Computed values

r2SCAN ΔSCF on r2SCAN+rVV10 geometries predicts that a surface O atom (bonded to 3 Zn, and to Al of the adsorbate; 0.2 Å below the adsorbate-free surface's top heavy atom) beside the adsorbed product of the step AlMe2* → AlMe* + Me* (earlier: AlMe3 monomer dissociates at its bond to Me) on ZnO(10-10) (wurtzite, clean surface) (coverage 0.75 per nm²) (remark: its lab check passed, but had no case like this; the product may have lower forms) has a core-level O 1s binding energy (from the vacuum level of the adsorbate-free surface, calibrated to one measured line) of 535.24 eV, a core-level O 1s binding-energy shift (relative to the substrate's own line) of -0.23 eV, an initial-state part of the O 1s shift (relative to the substrate's own line) of -0.60 eV and a final-state (screening) part of the O 1s shift (relative to the substrate's own line) of 0.37 eV.
HISS predicts that Mn on Al's site in rhombohedral LaAlO3 (R-3c) (net spin 3 μB at charge +1 and 4 μB at charge 0) has a mass-weighted displacement ΔQ between the charge states (+1/0) of 2.56 amu^½ Å and a largest displacement of an atom between the charge states (+1/0) of 0.19 Å.
r2SCAN+rVV10 gives wurtzite AlN co-doped with Zn (12.5% of cation sites) and Sn (12.5% of cation sites) (stress-free, one quasi-random Al36Zn6Sn6N48 cell, lowest unconstrained path found for polarization reversal in 48 formula units) (remark: not checked against measurements) a switching barrier of 87.6 meV per formula unit.
HSE06 on r2SCAN geometries predicts that the recoil ejection of SO2 from the surface of monolayer of MoS2, then modified (S replaced by 2 O: 2.9 per nm²) (kick along the outward normal to the group SO2 as a whole with ligands that it shared with its neighbours, which has 1 S-O and 1 O-Mo bonds to the surface and whose S lies 0.87 Å below the highest atom, 1.40 nm² cell at 0 K) (remark: not checked against measurements) has a frozen-atom removal energy (to take neutral SO2 far away with every atom frozen) of 2.96 eV.
HSE06 on r2SCAN+rVV10 geometries predicts that an unsupported monoclinic θ-Al2O3(001) film (C2/m, 4 cation layers) (indexed on a 11.8 × 2.9 × 5.6 Å cell, bare) (remark: this method missed its lab check; it may have no barrier to the lower form; only metastable; the k-mesh can miss a band edge) has an ionisation energy (from the bulk band edge, face with the higher vacuum level) of 10.72 eV and an ionisation energy (from the bulk band edge, face with the lower vacuum level) of 8.29 eV.
r2SCAN ΔSCF on r2SCAN+rVV10 geometries predicts that a surface Mg atom (bonded to 5 O; 1.1 Å below the adsorbate-free surface's top heavy atom) beside intact adsorbed SiH2Cl2 on hydroxylated MgO(111) surface with 13.1 bridging OH groups per nm² (coverage 1.09 per nm²) (remark: its lab check passed, but had no case like this; its calibration, in a metal, may not carry over; at best metastable, as a reacted form is lower; a bond of the surface opens) has a core-level Mg 2p3/2 binding energy (from the vacuum level of the adsorbate-free surface, calibrated to one measured line) of 51.89 eV.
rev-vdW-DF2//r2SCAN+rVV10 predicts that the removal of one surface atom as IrO3(g) on clean Ir(100) surface after uptake of 3.4 O atoms/nm² (1.18 nm² cell) (remark: not checked against measurements; an upper bound) has a removal energy (at the easiest site found, with any ligands taken from the surface) of 6.46 eV.
transition-state theory on RPBE//r2SCAN+rVV10 predicts that the reaction Mg-O-H* + InMe3 → Mg-O-InMe2* + CH4 (next cycle's ligand exchange; following O-H* + MgCp2 → O-Mg(C5H5)* + CpH and then O-Mg(C5H5)* + H2O → O-Mg(OH)* + CpH; the grafted Mg is bonded to two O and one OH of the surface) on α-cristobalite SiO2(101) surface with 4.9 single silanol groups/nm² (1.63 nm² cell) (remark: r2SCAN+rVV10 missed its lab check on barriers; the reference surface relaxed to a lower form; the starting fragment isn't quite the equation's) has a log10 of the rate constant of crossing the barrier in s⁻¹ (from the adsorbed state, 100 °C) of 10.0.
r2SCAN gives an In atom (bonded to 5 O; 3.84 Å from the defect) at interstitial H (charge -1; as a hydroxyl; nearest metals Zn at 2.5 Å, Zn at 2.7 Å, In at 2.8 Å, In at 2.8 Å and In at 2.9 Å) in non-crystalline In-Zn oxide of metal composition In:Zn = 5:1 (remark: such values missed their lab check, which had only other elements; a learned potential made the glass; it may ionize in a larger cell; metals trap two of the electrons, and in HSE06 such forms are almost never as stable as charge +1; the sign means little, as η is near 1) a quadrupole coupling C_Q of ¹¹⁵In of 146 MHz and a field-gradient asymmetry η of 0.95.
RPBE//rev-vdW-DF2 gives the reaction Ru(CH2CHCHCH2)(PhEt)* + O* → Ru(cyclo[C(CHCH3)CHCHCHCHCH])(CH2CHCHCH2)* + OH* on Ru(0001) precovered with 5.0 O per nm² (1.59 nm² cell, PhEt: ethylbenzene) (remark: a pose with a barely broken bond is lower; an adsorbed state may be short-lived) an activation barrier from the separately adsorbed reactants of 0.97 eV.
optB88-vdW on rev-vdW-DF2 geometries predicts that an ordered monolayer of the alkyne C8H6 (R-C≡CH → RCC* + ½ H2, R = phenyl) on bare Al(111) (4.15 molecules per nm², 2 per cell) (remark: not checked against measurements; noisy by about 0.05 eV) has a work function of the uncoated surface of 4.21 eV.
r2SCAN gives Sc diffusing by the vacancy mechanism in intermetallic TiAl3 (I4/mmm) (on Al's site, paired with a vacancy of Al) (remark: not checked against measurements; the host rearranges differently round the pair and the lone vacancy; in the lowest pair an atom of Ti has filled the Al vacancy and left its own site empty) a solute-vacancy binding energy (positive if they attract) of 0.82 eV.
r2SCAN predicts that a regular Si–O bond near the interface of orthorhombic-phase HfO2(100) on amorphous SiO2 (0.6 Å into the amorphous SiO2 from interface 1, total charge 0, reaction: Si-O + H2 → Si-H + H-O) (remark: one path at one site in one model; may include a change elsewhere in the stack; not checked against measurements) has an energy of the initial state relative to the neutral site alone and H2 in the gas of -0.07 eV, an energy of the transition state relative to the neutral site alone and H2 in the gas of 2.76 eV and an energy of the final state relative to the neutral site alone and H2 in the gas of 2.19 eV.
r2SCAN-D4/SMD//B3LYP-D4 gives Cd-Te bond breaking by HCl(aq) in CdTe modeled as a Cd(OH)(H2O)2-TeH cluster (3 further explicit waters, etchant at 1 mol/L, its parts already together, a path on which the metal first binds the new group) (remark: this method missed its lab check; the metal has fewer neighbors than in many solids, so may react far more easily than its film; the metal may hold too few waters; ωB97M-V's barriers on metals are below measured ones) a Gibbs energy barrier at 25 °C (largest rise from the reactants or any minimum reached first) of 59.8 kJ/mol and a log10 of the Eyring rate per bond in s⁻¹ (25 °C, 1 mol/L of preassociated etchant) of 2.3.
optB86b-vdW on r2SCAN geometries predicts that Ca diffusing by the vacancy mechanism in tungsten silicide WSi2 (I4/mmm) (on Si's site, paired with a vacancy of Si, rich limits set by the pure elements or spontaneous vacancies, ignoring other compounds) (remark: the same calculation in r2SCAN missed its lab check; may not be converged with the cell's size; diffusion in real samples may be far faster) has an activation energy of diffusion with equilibrium vacancies (W-rich) of 1.98 eV and an activation energy of diffusion with equilibrium vacancies (Si-rich) of 2.44 eV.
r2SCAN predicts that Ga migration by the interstitial mechanism in Mo2C (Pbcn) (axes a < c < b) has a Bader charge of Ga (in the lowest state) of -0.10 e, a magnetic moment of Ga (in the lowest state) of 0 μB, a relaxation volume (in the lowest state) of 15.2 Å³, a shortest Ga-C distance (in the lowest state) of 2.36 Å and a shortest Ga-Mo distance (in the lowest state) of 2.37 Å.
B3LYP-D4/C-PCM predicts that the second intermediate in the aqueous cleavage of the Ge-Ge bond of Ge(GeH3)(OH)2-GeH3 (a cluster model of germanium) by OH⁻ (2 further explicit waters, etchant at 1 mol/L, associative path; at this point: with the bond broken and a new group on the center) has a Ge-Ge distance (bond to the leaving group) of 4.116 Å.
HSE06 gives a C vacancy near the SiO2/4H-SiC interface on the polar faces (model 3) (6.4 Å into the 4H-SiC from interface 1, the Si face, (0001), of 4H-SiC against SiO2, at a site bonded to 4 Si) (remark: one site in one model; this method missed its lab check) a transition level above valence band of 4H-SiC (+2/+1) of 1.52 eV, a transition level below conduction band of 4H-SiC (+2/+1) of 1.61 eV, a transition level above valence band of amorphous SiO2 (+2/+1) of 3.96 eV, a transition level below conduction band of amorphous SiO2 (+2/+1) of 3.52 eV, a transition level above valence band of 4H-SiC (+1/0) of 1.60 eV and a transition level below conduction band of 4H-SiC (+1/0) of 1.53 eV.
r2SCAN+rVV10 gives the W adatom on single-layer 1T-PtS2 (remark: this method missed its lab check on metal adatoms; the adatom is metastable, as it's lower once it enters or rearranges the surface; the program warned about an electronic state) an adsorption energy from the free atom (negative if bound) of -3.835 eV.
DD-r2SCAN predicts that the S_O–V_O center in monoclinic HfO2 (on the O site with 3 Hf neighbours at a mean 2.08 Å and the O site with 3 Hf neighbours at a mean 2.08 Å, net spin 0 μB at charge +2 and 1 μB at charge +1, in a metastable form at charge +1) (remark: it has rearranged away from the named sites; such barriers missed their lab check, and real ones can be far lower) has a Marcus capture barrier (electron capture at charge +2) of 0.09 eV.
transition-state theory on RPBE//r2SCAN+rVV10 gives the etch step Cl2(g) → Cl (held as an anion, near the surface but with no covalent bond to it) + Cl (on a further Ge and a further Si), with the surface's Ge-Si parted (the first reaction of Cl2 near the Si-Ge back bond of (*Ge)2(*GeCl)SiCl) on Si0.5Ge0.5(100)-(2×1), with one Cl on each dimer atom (near the site: one Ge that starts bonded to Si at 2.38, Ge at 2.44, Ge at 2.44 and Ge at 2.45 Å, 1.22 nm² cell) (remark: r2SCAN+rVV10 missed its lab check on barriers; another bond may react more easily; one random arrangement of the alloy) a log10 of the rate of crossing the barrier in s⁻¹ (from the gas at 1 Torr, per free site, 25 °C) of -17.6, a log10 of the rate of crossing the barrier in s⁻¹ (from the gas at 1 Torr, per free site, 250 °C) of -9.0 and a log10 of the rate of crossing the barrier in s⁻¹ (from the gas at 1 Torr, per free site, 600 °C) of -4.3.
transition-state theory on RPBE gives a single Ti adatom on Fe(100) (remark: the same calculation in r2SCAN+rVV10 missed its lab check on barriers; a lower route may have been missed; functionals disagree on its spin) a rate per path of hopping in the easiest direction (25 °C) of 2e+06 s⁻¹, a rate per path of hopping in the easiest direction (100 °C) of 3.9e+07 s⁻¹, a rate per path of hopping in the easiest direction (250 °C) of 1.2e+09 s⁻¹ and a rate per path of hopping in the easiest direction (400 °C) of 7.5e+09 s⁻¹.
LDA predicts that an SnS-type monolayer of SnGeSSe (Ge and S above, Sn and Se below) (in a form with no polar shift, on its own relaxed lattice) (remark: not checked against measurements) has an energy relative to the polar form of 111.03 meV per 4-atom cell.
HSE06 on r2SCAN geometries predicts that substitutional O on the P site at a perfect screw dislocation in indium phosphide InP (F-43m) (Burgers vector 1/2⟨110⟩, line along ⟨110⟩, core structure: glide set, reconstructed with a double period, one defect per 16.7 Å of line) (remark: the same calculation in r2SCAN missed its lab check in Si) has a binding energy to the dislocation (positive if they attract, Fermi level 0.55 eV above the valence band) of 1.40 eV and a binding energy to the dislocation (positive if they attract, Fermi level 1.25 eV above the valence band) of 1.97 eV.
r2SCAN gives a Zn atom (bonded to 4 O at 1.94 to 2.12 Å) in amorphous multicomponent oxide with In, Ga and Zn cations in a mole ratio of 2:3:1 (defect-free, quenched sample 3) (remark: such values missed their lab check; a learned potential made the glass) a quadrupole coupling C_Q of ⁶⁷Zn of 21.8 MHz and a field-gradient asymmetry η of 0.60.
rev-vdW-DF2 predicts that Mo(PhMe)2 adsorbed on Mo(110) precovered with 9.1 CO per nm² (1.75 nm² cell) (remark: this method missed its lab check on clean surfaces) has an adsorption energy (negative if bound) of -1.96 eV and a change in adsorption energy from the clean surface (positive if weaker) of 0.09 eV.
optB86b-vdW on r2SCAN geometries gives Rh diffusing by the vacancy mechanism in hafnium nitride HfN (Fm-3m) (on Hf's site, paired with a vacancy of Hf) (remark: not checked against measurements) a solute-vacancy binding energy (positive if they attract) of -0.04 eV.
HSE06 gives interstitial O near the interfaces of ZrO2 on an interfacial SiO2 layer on Si(001) (2.4 Å into the amorphous SiO2 from interface 3, the second interface of SiO2 with ZrO2, bonded to 2 Si at charge 0, bonded to 2 Si at charge -2) (remark: one site in one model; one charge is only metastable; the defect moves or rebonds away from this site; not converged with the cell's size; this method missed its lab check) a transition level above valence band of Si (0/-1) of -0.26 eV, a transition level below conduction band of Si (0/-1) of 1.38 eV, a transition level above valence band of amorphous ZrO2 (0/-1) of 3.04 eV, a transition level below conduction band of amorphous ZrO2 (0/-1) of 2.02 eV, a transition level above valence band of amorphous SiO2 (0/-1) of 3.56 eV and a transition level below conduction band of amorphous SiO2 (0/-1) of 3.91 eV.
r2SCAN+rVV10 predicts that Ti cluster with 4 atoms on Ag(111) (lowest heaped or upright form) has a shortest Ti-Ti distance within the cluster of 2.51 Å, a shortest distance to a surface Ag atom of 2.74 Å, a net Hirshfeld spin moment on the cluster of 4.4 μB and an adhesion energy against the free cluster frozen in this shape (positive if bound) of 6.14 eV.
ωB97M-V/SMD//B3LYP-D4 with no outer waters gives [Au(HSO4)(H2O)] dissolved in water (linear, singlet, ligand bound by 1 sulfuryl O, protonated at sulfuryl O; ligand, in any protonation state: sulfate) a HOMO energy of -10.059 eV, a LUMO energy (may be a diffuse state) of 0.374 eV, a continuum solvation energy of -153.6 kJ/mol and a dipole moment of 16.81 D.
harmonic transition-state theory on optB88-vdW//rev-vdW-DF2 predicts that the reaction O2* → 2 O* on Rh(211) precovered with 5.6 Cl per nm² (1.07 nm² cell) (remark: the same calculation in rev-vdW-DF2 missed its lab check on clean surfaces' barriers; an adsorbed state may be short-lived; the saddle is mainly another motion than the bond's breaking) has a log10 of the forward rate constant in s⁻¹ (200 °C) of 11.1, a log10 of the forward rate constant in s⁻¹ (300 °C) of 11.4 and a log10 of the forward rate constant in s⁻¹ (400 °C) of 11.6.
r2SCAN on HSE06 geometries predicts that the B_C–Cl_C center in 4H-SiC (4H polytype, charge +1, spin 1/2, on the hexagonal site of C and the quasi-cubic site of C, about Cs symmetry, nucleus: C with 4 Si at 1.88 Å, 4.36 Å from the atom with the most spin) (remark: in a test radical the isotropic part was over 25% off the all-electron value) has an isotropic ¹³C hyperfine coupling a of 20.5 MHz and an axial ¹³C hyperfine coupling b (A∥ = a + 2b) of 1.73 MHz.